## BaAgIn6 (P4/mmm)
PET-OMAD-S (machine-learned potential) results
remark: without LO-TO splitting
top zone-centre optical mode: 174 cm-1